Computed values

Compound & Symmetry & Functional & Result \\
\hline
orthorhombic Au2Ca & #74 & r²SCAN & d_NN(Au–Au) 2.71 Å; minimum Ca–Au interatomic distance 3.18 Å \\
triclinic C16H15BrN2O & #2 & r2SCAN+rVV10 & minimum H–N interatomic distance 1.02 Å; minimum C–H interatomic distance 1.08 Å; minimum C–O interatomic distance 1.24 Å; minimum C–N interatomic distance 1.36 Å; d_NN(C–C) 1.38 Å; minimum C–Br interatomic distance 1.90 Å \\
triclinic F6HgIn & #2 & r²SCAN & minimum In–F interatomic distance 2.00 Å; minimum Hg–F interatomic distance 2.09 Å \\
cubic Br12LiMn3Rb4 & #229 & r2SCAN+U+rVV10 & minimum Mn–Br interatomic distance 2.58 Å; minimum Li–Br interatomic distance 2.71 Å; minimum Rb–Br interatomic distance 3.74 Å \\